Simulation summary

According to PBEsol ΔSCF on r²SCAN+rVV10 geometries, a surface Ru atom (bonded to 9 Ru, and to Cl and Al of the adsorbate; level with the adsorbate-free surface's top heavy atom; one of 2 alike) beside intact adsorbed AlCl3 on bare Ru(0001) (coverage 0.99 per nm²) (remark: its lab check passed, but had no case like this; at best metastable, as a reacted form is lower) has an E<sub>B</sub>(Ru 3d5/2) (E<sub>F</sub> = 0, calibrated to one experimental line) of 279.81 eV and a XPS chemical shift of Ru 3d5/2 from the substrate component of -0.18 eV.

According to r²SCAN ΔSCF on r²SCAN+rVV10 geometries, a surface Ru atom (bonded to H, 6 Al and 4 Ru, and to C and Zn of the adsorbate; 0.2 Å above the adsorbate-free surface's top heavy atom; one of 2 alike) beside intact adsorbed ZnEt2 on bare RuAl(110) surface (adsorbed at an areal density of 1.00/nm²) (remark: its lab check passed, but had no case like this; its calibration, in a metal, may not carry over; at best metastable, as a reacted form is lower) has an E<sub>B</sub>(Ru 3d5/2) (E<sub>F</sub> = 0, calibrated to one experimental line) of 278.96 eV.